First-principles data

cubic Li2S, uniaxial [111] strain of -3%, laterally clamped
functional: PBE
theoretical energy gap: 3.29 eV

zinc-blende ZnS (space group F-43m)
functional: PBE0
theoretical energy gap: 4.22 eV
measured: band gap 3.8 eV (zincblende, direct)